First-principles data

* AuAgPd2In2 (P3m1), +3% biaxial strain in the (0001) plane, other dimensions held: r²SCAN nearest-neighbor distance averaged over all atoms 2.832 angstrom, shortest Pd–X distance (X in the first shell) 2.817 angstrom, maximum distance from Pd to its first-shell neighbors 3.443 angstrom
* LiBi₂NbSe₆ (C2/m): PBEsol crystal density 6.036 g/cc, nearest-neighbor distance averaged over all atoms 2.612 angstrom, unit cell dimension a 13.65 angstrom, b lattice parameter 7.263 angstrom, cell parameter along the c axis 11.06 angstrom, cell angle beta (conventional cell) 95.83 deg
* CsK₂MnSe₄ (I4̄2m), spins 120° spiral: B1WC magnetization M 0.00 μ_B/atom
* C₄₈H₂₆N₂₀ (P1̄): LDA (remark: doubtful: the gap is so narrow that the bands may be crossed or inverted) computed energy gap 0.07 eV